Relaxed structures from a DFT study of these cases:
- an O dangling bond (backed by two Hf) with Cl in place of the O near the interface of amorphous HfO2 on monolayer MoS2
- an O dangling bond (backed by two Hf) near the interface of amorphous HfO2 on monolayer MoS2

They can include metastable forms and reference structures, such as a clean host or a free molecule. Learned potentials proposed many of the starting structures, and made any amorphous part.

A periodic cell (ClH7Hf46Mo16O95S32, charge +4), relaxed in r2SCAN+rVV10:
197
Lattice="12.6898 0 0 0 10.9897 0 0 0 19.6023" pbc="T T T"
S 1.393 1.303 1.612
S 4.531 1.304 1.63
S 7.693 1.303 1.571
S 10.905 1.309 1.581
S 9.306 4.044 1.58
S 12.509 4.043 1.592
S 6.109 4.059 1.62
S 1.406 6.784 1.623
S 7.712 6.788 1.619
S 10.906 6.781 1.56
S 2.979 9.546 1.633
S 6.109 9.534 1.63
S 12.515 9.543 1.564
S 9.309 9.553 1.576
S 2.967 4.051 1.666
S 4.509 6.799 1.718
Mo 9.297 0.395 3.108
Mo 12.48 0.374 3.138
Mo 7.715 3.135 3.128
Mo 10.899 3.144 3.131
Mo 9.308 5.881 3.126
Mo 12.481 5.878 3.142
Mo 7.718 8.624 3.141
Mo 10.917 8.622 3.097
Mo 2.953 0.384 3.192
Mo 6.13 0.382 3.162
Mo 1.376 3.121 3.191
Mo 4.554 3.125 3.198
Mo 2.957 5.872 3.234
Mo 6.138 5.885 3.189
Mo 1.382 8.62 3.159
Mo 4.548 8.627 3.214
S 9.331 9.534 4.628
S 1.344 1.283 4.71
S 4.555 1.288 4.734
S 7.729 1.309 4.683
S 10.865 1.304 4.661
S 6.166 4.043 4.718
S 9.309 4.055 4.679
S 12.46 4.061 4.696
S 1.349 6.798 4.731
S 7.75 6.807 4.705
S 10.882 6.801 4.653
S 2.946 9.535 4.736
S 6.164 9.548 4.734
S 12.472 9.531 4.66
S 2.966 4.026 4.759
S 4.569 6.793 4.769
H 9.01 10.131 6.695
O 2.466 2.087 7.149
H 11.099 7.496 7.124
H 9.015 3.451 7.158
O 11.849 10.714 7.198
O 12 2.631 7.259
O 12.037 7.568 7.342
O 9.104 10.846 7.334
H 6.247 5.452 7.447
O 6.668 6.329 7.531
Hf 10.671 1.24 7.552
O 1.553 4.828 7.565
O 3.597 6.677 7.587
O 5.278 3.924 7.766
O 4.275 9.854 7.767
O 8.931 2.842 7.912
O 1.867 9.84 7.901
O 5.132 1.142 8.217
Hf 3.064 0.561 8.276
Hf 0.987 2.898 8.256
Hf 3.56 4.794 8.254
O 10.987 5.032 8.325
O 7.538 9.017 8.442
Hf 12.615 9.357 8.362
Hf 0.082 5.907 8.522
Hf 6.552 2.624 8.63
Hf 3.222 8.289 8.589
Hf 5.949 10.254 8.808
O 1.254 7.585 8.996
O 7.467 0.719 9.221
O 0.994 1.163 9.223
Hf 7.177 7.098 9.24
O 10.467 0.726 9.436
O 9.101 6.453 9.367
O 10.674 8.876 9.368
Hf 9.067 10.091 9.39
O 2.855 3.261 9.53
O 7.448 4.44 9.531
O 5.267 8.139 9.525
Hf 9.557 4.418 9.618
O 0.484 4.277 9.815
O 3.716 5.56 10.142
O 3.126 0.238 10.277
O 0.395 9.774 10.304
O 12.19 6.584 10.418
O 5.911 2.583 10.491
O 11.104 3.222 10.552
O 3.019 8.337 10.707
O 5.74 10.63 10.737
O 8.415 8.563 10.816
Hf 10.198 7.393 10.91
O 8.546 2.702 10.982
Hf 1.136 0.58 11.132
O 6.467 6.273 11.062
Hf 0.845 8.016 11.13
Hf 10.29 1.595 11.303
Hf 4.585 7.037 11.263
O 8.846 10.966 11.291
Hf 7.068 1.095 11.392
O 10.237 5.381 11.351
Hf 2.968 4.007 11.451
Hf 6.813 4.207 11.533
Hf 12.175 4.714 11.621
Hf 4.005 10.255 11.833
O 1.51 5.403 11.902
O 1.77 2.345 12.052
O 11.62 8.31 12.093
O 12.032 0.794 12.178
O 4.883 4.275 12.293
O 5.206 8.664 12.442
O 2.022 10.276 12.434
Hf 8.243 9.336 12.743
O 4.489 0.686 13.041
O 6.845 2.46 13.005
O 8.181 4.712 12.983
O 9.272 7.432 12.953
O 1.499 7.901 12.978
O 3.757 6.593 13.117
O 7.09 10.905 13.139
O 9.804 1.702 13.283
O 12.276 3.605 13.338
O 9.944 9.868 13.505
O 12.194 6.168 13.585
O 2.786 4.051 13.655
Hf 1.784 6.099 13.941
Hf 11.051 7.962 14.034
Hf 11.204 0.362 14.092
Hf 1.309 2.646 14.096
Hf 8.524 3.024 14.213
O 6.015 6.002 14.193
Hf 8.053 6.326 14.337
Hf 5.039 7.82 14.295
Hf 1.598 9.472 14.327
Hf 5.88 0.914 14.426
Hf 4.647 4.512 14.435
O 7.18 8.353 14.368
O 12.252 9.6 14.522
O 1.654 0.584 14.612
O 3.548 9.155 14.789
Hf 11.56 4.807 15.125
O 9.992 6.185 15.083
O 4.822 2.57 15.157
O 12.429 1.804 15.311
O 0.924 4.59 15.283
O 1.38 7.563 15.332
O 10.18 3.284 15.437
O 7.827 4.534 15.443
O 7.534 1.799 15.498
O 3.395 5.824 15.454
O 5.706 10.314 15.625
O 10.21 0.568 15.803
O 9.93 8.739 15.843
O 2.257 2.628 16.08
O 11.976 6.618 16.332
O 5.203 7.833 16.343
O 7.873 6.94 16.417
Hf 7.047 8.894 16.61
O 1.626 9.721 16.591
Hf 1.298 0.759 16.671
O 5.306 4.607 16.657
Hf 3.88 9.549 16.815
Hf 11.203 2.128 17.016
Hf 4.228 2.504 17.098
O 11.818 4.131 17.129
Hf 10.151 7.127 17.058
O 8.087 10.537 17.096
Hf 0.807 7.782 17.191
O 12.056 0.144 17.314
O 3.338 0.577 17.264
Hf 1.206 4.013 17.255
Hf 7.276 5.049 17.251
Hf 10.222 10.178 17.333
Hf 3.732 6.044 17.394
Hf 7.746 1.552 17.463
O 1.595 5.963 17.788
O 3.014 7.964 17.774
O 5.808 1.607 17.917
O 11.576 8.496 17.919
O 0.514 2.222 17.978
O 3.221 4.045 18.04
O 7.91 3.43 18.087
O 5.604 9.597 18.11
O 9.751 1.258 18.188
O 9.201 5.679 18.219
O 8.903 8.519 18.218
H 5.758 10.53 18.349
H 9.602 4.88 18.58
Cl 5.862 6.491 18.825
H 8.764 8.272 19.138

A periodic cell (ClH7Hf46Mo16O95S32), relaxed in r2SCAN+rVV10:
197
Lattice="12.6898 0 0 0 10.9897 0 0 0 19.6023" pbc="T T T"
S 10.895 6.782 1.544
S 12.503 9.549 1.544
S 1.379 1.309 1.592
S 4.522 1.314 1.605
S 7.685 1.308 1.555
S 10.895 1.315 1.574
S 9.305 4.05 1.566
S 12.497 4.047 1.58
S 2.952 4.059 1.64
S 6.101 4.063 1.594
S 1.393 6.79 1.596
S 7.712 6.798 1.597
S 6.103 9.543 1.607
S 2.972 9.556 1.601
S 9.295 9.56 1.565
S 4.484 6.811 1.685
Mo 6.119 0.392 3.148
Mo 9.285 0.401 3.108
Mo 12.473 0.378 3.125
Mo 7.709 3.141 3.117
Mo 10.893 3.149 3.131
Mo 9.3 5.886 3.12
Mo 12.477 5.885 3.13
Mo 1.376 8.628 3.135
Mo 7.707 8.629 3.132
Mo 10.906 8.624 3.084
Mo 2.945 0.392 3.167
Mo 1.365 3.129 3.175
Mo 4.541 3.137 3.177
Mo 2.942 5.881 3.211
Mo 6.126 5.892 3.162
Mo 4.536 8.642 3.192
S 9.319 9.53 4.625
S 1.331 1.281 4.705
S 4.54 1.299 4.724
S 7.71 1.317 4.682
S 10.86 1.304 4.668
S 6.151 4.054 4.704
S 9.296 4.06 4.679
S 12.461 4.071 4.698
S 1.345 6.811 4.724
S 4.556 6.802 4.748
S 7.732 6.808 4.695
S 10.874 6.806 4.652
S 2.934 9.547 4.726
S 12.471 9.528 4.654
S 6.147 9.556 4.726
S 2.96 4.038 4.753
H 9.007 10.125 6.673
H 11.209 7.466 7
H 8.999 3.421 7.132
O 2.469 2.075 7.209
O 12.034 2.602 7.328
O 11.879 10.695 7.252
O 9.125 10.809 7.343
H 6.255 5.45 7.42
O 12.098 7.545 7.367
Hf 10.697 1.219 7.527
O 6.656 6.329 7.542
O 1.562 4.79 7.588
O 3.605 6.65 7.615
O 5.298 3.903 7.767
O 4.283 9.825 7.796
O 8.922 2.835 7.906
O 1.881 9.811 7.947
O 5.146 1.119 8.234
Hf 3.565 4.753 8.246
Hf 3.076 0.549 8.296
Hf 1.012 2.882 8.325
O 10.993 5.016 8.321
Hf 12.635 9.32 8.389
Hf 0.077 5.85 8.543
O 7.538 8.998 8.457
Hf 6.567 2.617 8.627
Hf 3.23 8.253 8.618
Hf 5.954 10.237 8.821
O 1.273 7.541 9.039
O 7.475 0.701 9.224
Hf 7.173 7.069 9.244
O 1.014 1.135 9.271
O 10.448 0.731 9.425
O 9.086 6.458 9.4
O 10.68 8.871 9.392
Hf 9.073 10.081 9.387
O 7.448 4.434 9.531
O 2.954 3.221 9.557
Hf 9.583 4.426 9.585
O 5.268 8.115 9.557
O 0.568 4.286 9.882
O 3.682 5.578 10.134
O 3.144 0.21 10.298
O 0.416 9.733 10.339
O 12.171 6.571 10.423
O 5.922 2.568 10.492
O 11.103 3.216 10.552
O 3.032 8.319 10.749
O 8.415 8.564 10.831
O 5.759 10.611 10.753
Hf 10.192 7.379 10.914
O 8.539 2.679 10.984
O 6.473 6.256 11.078
Hf 1.142 0.549 11.165
Hf 0.853 7.962 11.153
Hf 10.294 1.591 11.289
Hf 4.589 6.995 11.286
O 8.852 10.958 11.293
Hf 7.081 1.093 11.395
Hf 2.918 4.021 11.416
O 10.238 5.364 11.355
Hf 6.82 4.192 11.522
Hf 12.18 4.701 11.61
Hf 4.013 10.223 11.835
O 1.499 5.463 11.938
O 1.767 2.331 12.064
O 11.623 8.291 12.102
O 12.03 0.788 12.175
O 4.862 4.299 12.261
O 5.229 8.643 12.448
O 2.048 10.271 12.462
Hf 8.248 9.335 12.742
O 4.504 0.66 13.04
O 6.833 2.463 13.005
O 8.18 4.708 12.983
O 9.27 7.426 12.958
O 1.492 7.912 13.01
O 3.754 6.596 13.148
O 7.11 10.913 13.153
O 9.799 1.709 13.269
O 12.289 3.6 13.339
O 9.948 9.864 13.493
O 12.19 6.173 13.618
O 2.775 4.051 13.651
Hf 1.769 6.101 13.963
Hf 11.055 7.966 14.034
Hf 11.179 0.381 14.113
Hf 1.313 2.627 14.112
Hf 8.531 3.03 14.221
O 6.013 6.005 14.186
Hf 8.056 6.325 14.342
Hf 5.047 7.825 14.304
Hf 5.881 0.914 14.426
Hf 4.632 4.518 14.415
O 7.189 8.353 14.375
Hf 1.594 9.485 14.352
O 12.248 9.616 14.524
O 1.697 0.575 14.634
O 3.544 9.136 14.799
O 4.809 2.572 15.135
Hf 11.554 4.796 15.138
O 9.996 6.19 15.089
O 12.439 1.795 15.328
O 0.921 4.582 15.292
O 10.172 3.29 15.429
O 7.815 4.542 15.436
O 1.357 7.564 15.353
O 7.524 1.81 15.492
O 3.386 5.812 15.467
O 5.699 10.305 15.61
O 10.176 0.569 15.782
O 9.951 8.735 15.835
O 2.262 2.628 16.083
O 5.208 7.831 16.344
O 11.982 6.578 16.376
O 7.876 6.943 16.415
O 5.306 4.599 16.639
Hf 7.052 8.893 16.617
O 1.627 9.714 16.609
Hf 1.268 0.754 16.684
Hf 3.873 9.548 16.817
Hf 11.207 2.11 17.011
Hf 4.223 2.497 17.084
O 11.817 4.111 17.13
Hf 10.166 7.138 17.068
O 8.075 10.533 17.084
Hf 7.278 5.045 17.249
Hf 0.804 7.771 17.215
O 3.337 0.573 17.263
Hf 1.207 4.006 17.263
Hf 10.258 10.203 17.32
O 12.069 0.144 17.369
Hf 3.738 6.03 17.404
Hf 7.754 1.544 17.454
O 1.606 5.954 17.808
O 3.022 7.954 17.769
O 5.807 1.597 17.881
O 11.588 8.491 17.912
O 0.531 2.238 17.987
O 3.233 4.038 18.034
O 7.898 3.424 18.076
O 5.6 9.59 18.1
O 9.742 1.254 18.171
O 9.205 5.665 18.186
O 8.917 8.53 18.21
H 5.757 10.512 18.371
H 9.598 4.896 18.616
Cl 5.873 6.48 18.797
H 8.794 8.358 19.15

A periodic cell (ClH7Hf46Mo16O95S32, charge +1, net moment 1 μB), relaxed in r2SCAN+rVV10:
197
Lattice="12.6898 0 0 0 10.9897 0 0 0 19.6023" pbc="T T T"
S 1.391 1.259 1.603
S 4.534 1.262 1.621
S 7.697 1.26 1.565
S 10.906 1.266 1.577
S 6.112 4.018 1.605
S 9.313 4.005 1.571
S 12.51 4.001 1.588
S 1.406 6.742 1.616
S 10.908 6.74 1.556
S 7.721 6.75 1.611
S 2.983 9.503 1.622
S 6.115 9.491 1.623
S 9.309 9.51 1.579
S 12.514 9.5 1.56
S 2.966 4.008 1.655
S 4.502 6.757 1.707
Mo 12.483 0.332 3.133
Mo 9.298 0.355 3.114
Mo 7.72 3.094 3.121
Mo 10.902 3.103 3.13
Mo 9.312 5.841 3.125
Mo 12.485 5.837 3.14
Mo 7.72 8.582 3.144
Mo 10.917 8.579 3.098
Mo 2.954 0.342 3.182
Mo 6.132 0.341 3.158
Mo 1.376 3.079 3.184
Mo 4.554 3.086 3.188
Mo 2.956 5.829 3.228
Mo 6.14 5.843 3.177
Mo 1.385 8.579 3.153
Mo 4.55 8.588 3.208
S 9.333 9.489 4.637
S 1.343 1.236 4.711
S 4.554 1.248 4.731
S 7.727 1.271 4.684
S 10.871 1.264 4.666
S 6.167 4.001 4.712
S 9.31 4.013 4.678
S 12.468 4.021 4.698
S 1.353 6.759 4.733
S 7.749 6.761 4.705
S 10.885 6.758 4.66
S 2.948 9.495 4.736
S 6.163 9.507 4.735
S 12.478 9.487 4.665
S 2.969 3.983 4.758
S 4.571 6.749 4.762
H 9.029 10.128 6.688
H 9.018 3.439 7.139
H 11.136 7.478 7.102
O 2.451 2.077 7.175
O 11.868 10.7 7.229
O 12.035 2.611 7.297
O 9.12 10.837 7.335
H 6.256 5.471 7.424
O 12.063 7.559 7.359
Hf 10.698 1.231 7.546
O 6.656 6.354 7.524
O 1.559 4.807 7.566
O 3.596 6.677 7.587
O 5.292 3.927 7.748
O 4.277 9.846 7.782
O 8.931 2.842 7.903
O 1.873 9.83 7.927
O 5.138 1.14 8.22
Hf 3.562 4.781 8.239
Hf 3.068 0.565 8.288
Hf 1.007 2.9 8.311
O 10.985 5.031 8.307
O 7.532 9.022 8.447
Hf 12.627 9.334 8.385
Hf 0.07 5.866 8.536
Hf 6.559 2.636 8.626
Hf 3.224 8.273 8.609
Hf 5.947 10.258 8.818
O 1.263 7.563 9.017
O 7.469 0.724 9.216
Hf 7.168 7.092 9.237
O 1.006 1.154 9.257
O 10.46 0.736 9.433
O 9.081 6.478 9.392
O 10.671 8.888 9.379
Hf 9.065 10.1 9.39
O 2.945 3.238 9.531
O 7.442 4.452 9.518
O 5.26 8.136 9.546
Hf 9.577 4.446 9.582
O 0.562 4.304 9.865
O 3.675 5.599 10.119
O 3.135 0.226 10.286
O 0.41 9.751 10.329
O 12.165 6.589 10.411
O 5.911 2.591 10.485
O 11.098 3.234 10.541
O 3.023 8.333 10.738
O 5.753 10.635 10.747
O 8.409 8.586 10.825
Hf 10.185 7.398 10.911
O 8.533 2.702 10.979
O 6.466 6.278 11.065
Hf 0.847 7.979 11.146
Hf 1.131 0.568 11.157
Hf 10.287 1.614 11.293
O 10.232 5.383 11.349
Hf 4.58 7.014 11.283
O 8.844 10.982 11.29
Hf 7.073 1.117 11.394
Hf 2.91 4.037 11.403
Hf 6.814 4.216 11.515
Hf 12.175 4.719 11.603
Hf 4.007 10.246 11.83
O 1.495 5.482 11.923
O 1.759 2.353 12.048
O 11.617 8.312 12.093
O 12.025 0.808 12.174
O 4.853 4.33 12.247
O 5.22 8.663 12.439
O 2.041 10.294 12.453
Hf 8.243 9.359 12.74
O 4.498 0.686 13.031
O 6.825 2.489 13
O 8.17 4.733 12.979
O 9.264 7.449 12.953
O 1.484 7.934 13.001
O 3.748 6.62 13.148
O 7.103 10.936 13.15
O 9.793 1.732 13.269
O 12.282 3.619 13.329
O 9.944 9.886 13.491
O 2.769 4.071 13.636
O 12.184 6.192 13.605
Hf 1.763 6.122 13.953
Hf 11.052 7.988 14.028
Hf 11.175 0.402 14.112
Hf 1.309 2.648 14.103
Hf 8.525 3.056 14.216
O 6.006 6.029 14.184
Hf 8.049 6.349 14.339
Hf 5.043 7.852 14.3
Hf 1.591 9.508 14.344
Hf 5.873 0.94 14.421
Hf 4.625 4.542 14.404
O 7.183 8.378 14.372
O 12.244 9.636 14.522
O 1.692 0.599 14.629
O 3.542 9.165 14.793
O 4.808 2.602 15.134
Hf 11.548 4.819 15.128
O 9.988 6.213 15.084
O 12.435 1.819 15.327
O 0.915 4.603 15.281
O 1.364 7.586 15.344
O 10.166 3.314 15.427
O 7.811 4.566 15.437
O 7.518 1.835 15.485
O 3.375 5.822 15.464
O 5.696 10.331 15.611
O 10.171 0.595 15.784
O 9.946 8.762 15.835
O 2.26 2.654 16.078
O 5.199 7.854 16.344
O 11.978 6.612 16.355
O 7.869 6.97 16.415
O 5.303 4.63 16.649
Hf 7.044 8.922 16.614
O 1.624 9.739 16.604
Hf 1.264 0.779 16.679
Hf 3.866 9.573 16.813
Hf 11.204 2.137 17.007
Hf 4.219 2.524 17.082
O 11.812 4.141 17.126
Hf 10.161 7.161 17.059
O 8.071 10.56 17.093
Hf 7.272 5.072 17.246
Hf 0.8 7.796 17.202
O 3.332 0.599 17.265
Hf 1.203 4.032 17.252
Hf 10.255 10.227 17.317
O 12.065 0.169 17.372
Hf 7.753 1.574 17.444
Hf 3.732 6.057 17.396
O 1.598 5.98 17.805
O 3.016 7.981 17.774
O 5.806 1.624 17.886
O 11.585 8.508 17.917
O 0.529 2.267 17.987
O 3.227 4.063 18.039
O 7.892 3.453 18.083
O 5.593 9.629 18.103
O 9.738 1.284 18.177
O 9.204 5.695 18.197
O 8.913 8.552 18.21
H 5.748 10.562 18.336
H 9.605 4.902 18.571
Cl 5.869 6.518 18.811
H 8.79 8.349 19.143

A periodic cell (ClH7Hf46Mo16O95S32), relaxed in HSE06+D3(BJ):
197
Lattice="12.6898 0 0 0 10.9897 0 0 0 19.6023" pbc="T T T"
S 1.303 1.293 1.61
S 4.454 1.297 1.618
S 7.621 1.293 1.588
S 10.82 1.302 1.608
S 2.878 4.041 1.645
S 6.037 4.047 1.613
S 9.234 4.041 1.6
S 12.418 4.035 1.604
S 1.315 6.776 1.611
S 7.646 6.785 1.625
S 10.82 6.772 1.58
S 2.898 9.54 1.614
S 6.036 9.528 1.626
S 9.219 9.543 1.605
S 12.422 9.538 1.574
S 4.42 6.795 1.686
Mo 6.047 0.376 3.147
Mo 9.214 0.387 3.124
Mo 12.404 0.366 3.132
Mo 7.637 3.127 3.125
Mo 10.821 3.137 3.141
Mo 9.228 5.874 3.136
Mo 12.406 5.872 3.134
Mo 1.303 8.615 3.131
Mo 7.631 8.613 3.142
Mo 10.832 8.612 3.101
Mo 2.874 0.377 3.159
Mo 1.294 3.115 3.167
Mo 4.468 3.122 3.165
Mo 2.871 5.866 3.193
Mo 6.053 5.876 3.158
Mo 4.463 8.626 3.182
S 10.809 6.793 4.648
S 9.241 9.516 4.622
S 12.406 9.516 4.641
S 1.271 1.271 4.684
S 4.466 1.286 4.695
S 7.633 1.302 4.669
S 10.796 1.293 4.657
S 2.888 4.026 4.715
S 6.07 4.039 4.681
S 9.222 4.045 4.67
S 12.397 4.058 4.679
S 1.282 6.796 4.695
S 4.477 6.787 4.715
S 7.651 6.792 4.683
S 2.864 9.533 4.696
S 6.064 9.54 4.703
H 9.036 10.138 6.665
H 11.254 7.467 6.95
H 9.009 3.423 7.117
O 2.473 2.072 7.204
O 11.889 10.703 7.247
O 12.045 2.605 7.329
O 12.125 7.556 7.346
O 9.143 10.812 7.341
Hf 10.711 1.226 7.524
H 6.273 5.46 7.452
O 1.582 4.801 7.597
O 6.689 6.329 7.559
O 3.612 6.659 7.642
O 5.311 3.923 7.79
O 4.29 9.841 7.803
O 8.941 2.845 7.891
O 1.889 9.823 7.939
O 5.157 1.13 8.235
Hf 3.079 0.558 8.294
Hf 1.026 2.895 8.317
Hf 3.58 4.767 8.274
O 10.998 5.05 8.312
Hf 12.644 9.329 8.38
Hf 0.088 5.863 8.541
O 7.545 9.021 8.466
Hf 6.576 2.629 8.637
Hf 3.233 8.274 8.613
Hf 5.962 10.26 8.822
O 1.273 7.564 9.036
O 7.485 0.71 9.228
Hf 7.188 7.097 9.248
O 1.045 1.154 9.275
O 10.456 0.739 9.421
O 9.088 6.463 9.413
O 10.694 8.874 9.384
Hf 9.091 10.09 9.384
O 7.481 4.408 9.543
O 2.948 3.244 9.568
Hf 9.607 4.44 9.577
O 5.281 8.128 9.556
O 0.541 4.293 9.857
O 3.712 5.564 10.165
O 3.159 0.212 10.298
O 0.427 9.752 10.33
O 12.201 6.58 10.428
O 5.943 2.572 10.503
O 11.098 3.226 10.559
O 3.045 8.321 10.731
O 8.444 8.572 10.832
O 5.774 10.615 10.753
Hf 10.215 7.383 10.907
O 8.549 2.668 11.011
O 6.477 6.252 11.06
Hf 0.866 7.989 11.148
Hf 1.166 0.557 11.163
Hf 10.306 1.595 11.291
O 10.265 5.377 11.345
Hf 4.604 7.015 11.274
O 8.869 10.959 11.291
Hf 7.1 1.095 11.401
Hf 2.967 4.01 11.445
Hf 6.847 4.189 11.531
Hf 12.202 4.704 11.604
Hf 4.035 10.24 11.838
O 1.523 5.422 11.944
O 1.802 2.326 12.074
O 11.643 8.295 12.094
O 12.05 0.8 12.167
O 4.902 4.272 12.289
O 5.222 8.646 12.452
O 2.067 10.266 12.452
Hf 8.281 9.342 12.742
O 4.538 0.672 13.036
O 6.865 2.457 13.018
O 8.2 4.712 12.996
O 9.293 7.436 12.959
O 1.525 7.903 12.996
O 3.786 6.58 13.137
O 7.131 10.908 13.149
O 9.827 1.713 13.27
O 12.319 3.609 13.335
O 9.976 9.867 13.492
O 12.215 6.18 13.622
O 2.807 4.047 13.662
Hf 1.793 6.097 13.953
Hf 11.077 7.977 14.023
Hf 11.209 0.386 14.102
Hf 1.336 2.63 14.11
Hf 8.563 3.037 14.227
O 6.042 6.008 14.192
Hf 5.064 7.814 14.299
Hf 1.619 9.478 14.345
Hf 5.914 0.927 14.421
Hf 4.66 4.523 14.424
Hf 8.084 6.332 14.353
O 7.207 8.353 14.365
O 12.278 9.622 14.496
O 1.713 0.568 14.631
O 3.57 9.133 14.798
O 4.838 2.572 15.146
Hf 11.586 4.807 15.138
O 10.029 6.211 15.091
O 12.466 1.793 15.318
O 0.95 4.577 15.287
O 1.362 7.565 15.338
O 10.206 3.301 15.417
O 7.853 4.557 15.447
O 7.554 1.817 15.496
O 3.414 5.827 15.459
O 5.727 10.317 15.609
O 10.212 0.57 15.774
O 10.009 8.737 15.834
O 2.283 2.618 16.078
O 5.231 7.845 16.338
O 12.012 6.549 16.407
O 7.898 6.968 16.426
O 5.33 4.615 16.634
Hf 7.059 8.916 16.6
O 1.657 9.709 16.599
Hf 1.296 0.749 16.674
Hf 3.892 9.539 16.812
Hf 11.241 2.106 16.999
Hf 4.245 2.48 17.086
O 11.85 4.094 17.121
Hf 10.207 7.148 17.075
O 8.104 10.533 17.089
Hf 0.837 7.759 17.208
O 3.357 0.567 17.262
Hf 1.232 3.997 17.256
Hf 7.303 5.059 17.254
Hf 10.292 10.209 17.308
O 12.097 0.149 17.366
Hf 3.758 6.019 17.401
Hf 7.779 1.55 17.457
O 1.641 5.942 17.807
O 3.041 7.946 17.759
O 5.831 1.593 17.883
O 11.644 8.489 17.903
O 0.563 2.231 17.977
O 3.258 4.026 18.021
O 7.902 3.43 18.074
O 5.622 9.598 18.093
O 9.767 1.263 18.155
O 9.233 5.667 18.179
O 9.005 8.551 18.226
H 5.77 10.519 18.354
H 9.622 4.902 18.606
Cl 5.865 6.455 18.821
H 8.909 8.442 19.174
